According to PBEsol, Ta substituting for Mo (site 3 of 3) in Nb6Mo5Ge in C2/m (1 in 10) has a substitution energy E_sub of 0.19 eV.
According to r2SCAN+rVV10, Li substituting for Ag (LiAg) in intermetallic AgAl4 in I4/mmm, #139 (1 of 5 replaced) (remark: doubtful: it includes the strain energy of another functional's geometry) has a substitution energy E_sub of -0.52 eV.
At the MS-B86bl level, Au substituting for Ag in SrMg4AgZn2 in R-3m (1 in 4) (remark: doubtful: it includes the strain energy of another functional's geometry) shows a substitution energy E_sub of -0.98 eV.
At the PBEsol level, Ge substituting for Si in BaSi2 in P4332 (1 in 32) shows a substitution energy E_sub of -0.14 eV.
At the r2SCAN+rVV10 level, Ru substituting for Zr (RuZr) (12-fold site) in zirconium telluride (Zr5Te4) in I4/m, #87 (1 of 15 replaced) shows a substitution energy E_sub of 1.22 eV.
At the r2SCAN level, Sr substituting for Y (SrY) in yttrium phosphide (YP5) in P21/m, #11 (1 of 6 replaced) shows a substitution energy E_sub of 1.33 eV.
According to optPBE-vdW, Hf substituting for Sc (HfSc) in NaScP2S6 in Fdd2, #43 (1 of 4 replaced) (remark: doubtful: it includes the strain energy of another functional's geometry) has a substitution energy E_sub of 1.84 eV.
At the LDA level, W substituting for In (WIn) in rock-salt InSe in Fm-3m, #225 (1 of 16 replaced) (remark: doubtful: it includes the strain energy of another functional's geometry) shows a substitution energy E_sub of 1.50 eV.
According to vdW-DF2, Mn substituting for Cu (MnCu) in chalcopyrite CuAlTe2 (1 of 8 replaced) (remark: doubtful: it includes the strain energy of another functional's geometry) has a substitution energy E_sub of 0.87 eV.
According to HSE06, I substituting for Te (4-fold site) in CsAlTe2 in C2 (1 in 16) (remark: doubtful: it includes the strain energy of another functional's geometry) has a substitution energy E_sub of 0.97 eV.
According to PET-OMat-S (machine-learned potential), Ca substituting for Na (CaNa) in double perovskite NaLa2RuO6 (1 of 4 replaced) (remark: not the ground state) has a substitution energy E_sub of -2.65 eV.
At the LDA level, Sn substituting for Ta (SnTa) in magnesium tantalum nitride (Mg2TaN3) in C2/m, #12 (1 of 6 replaced) (remark: doubtful: it includes the strain energy of another functional's geometry) shows a substitution energy E_sub of 6.03 eV.
According to HSE06+D3(BJ), Cl substituting for Se (ClSe) in GeSe2 in C2/m, #12 (1 of 24 replaced) (remark: doubtful: a missing or small moment may come from starting with too little spin, or none) has a substitution energy E_sub of 0.54 eV.
At the PET-OMAD-S (machine-learned potential) level, Pt substituting for Pd (PtPd) (site 2 of 3) in lanthanum palladium gold antimonide (La2Pd4AuSb3) in C222, #21 (1 of 12 replaced) (remark: doubtful: it relaxed to a cell whose proportions differ from the given one's by over 8%) shows a substitution energy E_sub of 0.13 eV.
At the PBEsol level, B substituting for C (site 2 of 3) in GeSi5C5Sn in P3 (1 in 30) shows a substitution energy E_sub of 0.97 eV.
At the r2SCAN level, Ta substituting for Mo (TaMo) (next to 2 Mo, 8 Pt and 2 W) in intermetallic WMoPt2 in Pm, #6 (1 of 8 replaced) shows a substitution energy E_sub of -0.64 eV.
At the LDA level, Bi substituting for V in VS2 in P63mc (1 in 8) (remark: doubtful: it includes the strain energy of another functional's geometry) shows a substitution energy E_sub of 5.65 eV.
According to optB88-vdW, Bi substituting for Ge (BiGe) in Ag2GeS3 in Cmc21, #36 (1 of 6 replaced) (remark: doubtful: it includes the strain energy of another functional's geometry) has a substitution energy E_sub of 0.86 eV.
At the BLYP level, Zn substituting for Cd in Mg3CdSe4 in P-43m (1 in 8) (remark: doubtful: it includes the strain energy of another functional's geometry) shows a substitution energy E_sub of 0.04 eV.
At the HSE06 level, Zr substituting for La (ZrLa) in intermetallic MgLa2Zn in P4/mmm, #123 (1 of 16 replaced) shows a substitution energy E_sub of 1.04 eV.
According to PBEsol, Cr substituting for Bi (CrBi) in monoclinic Ba2BiTaO6 (1 of 4 replaced) has a substitution energy E_sub of -1.25 eV.
According to PET-MAD-S 1.6 (machine-learned potential), S substituting for Se (SSe) (site 3 of 3) in WSe6ICl6 in P-1, #2 (1 of 12 replaced) (remark: doubtful: it includes the strain energy of another functional's geometry) has a substitution energy E_sub of 0.03 eV.
At the MACE-MPA-0 (machine-learned potential) level, Fe substituting for Ni (FeNi) in intermetallic CoNi2Cu3Al6 in Cmmm, #65 (1 of 4 replaced) shows a substitution energy E_sub of 0.40 eV.
At the r2SCAN+SOC level, Hg substituting for Ga (HgGa) (site 1 of 3) in intermetallic Ca4MgGa3 in P4/mmm, #123 (1 of 12 replaced) (remark: doubtful: it includes the strain energy of another functional's geometry) shows a substitution energy E_sub of -0.38 eV.
According to HSE06, S substituting for P (SP) in Cr4GeC2P in P-6m2, #187 (1 of 4 replaced) (remark: doubtful: it includes the strain energy of another functional's geometry) has a substitution energy E_sub of -0.92 eV.
According to N12, Cu substituting for Ag (CuAg) (next to 8 Ag and 4 Zn) in intermetallic Ag4Zn in C2/m, #12 (1 of 28 replaced) (remark: doubtful: it includes the strain energy of another functional's geometry) has a substitution energy E_sub of 0.18 eV.
According to LDA, Zn substituting for Ga (ZnGa) (12-fold site) in intermetallic CaPtGa5 in P4/mmm, #123 (1 of 20 replaced) (remark: doubtful: it includes the strain energy of another functional's geometry) has a substitution energy E_sub of 0.25 eV.
At the MACE-MPA-0 (machine-learned potential) level, Cu substituting for Ni (CuNi) (9-fold site) in intermetallic Mg3TiNi4 in P4/mmm, #123 (1 of 16 replaced) shows a substitution energy E_sub of 0.58 eV.
At the PET-OMat-S (machine-learned potential) level, Ga substituting for Pb (GaPb) in lithium lead bromide (LiPbBr3) in P21/m, #11 (1 of 6 replaced) shows a substitution energy E_sub of 1.41 eV.
At the MACE-MPA-0+D3(BJ) (machine-learned potential) level, Sb substituting for Se (SbSe) in TiPt2S5Se in P3m1, #156 (1 of 4 replaced) shows a substitution energy E_sub of 1.40 eV.
According to r2SCAN+rVV10, Se substituting for S (SeS) (site 1 of 3) in Ge2Sb4S3Te5 in Cm, #8 (1 of 9 replaced) has a substitution energy E_sub of 0.11 eV.
At the PBEsol level, C substituting for N in ZrTiN in Pmmn (1 in 8) shows a substitution energy E_sub of 1.96 eV.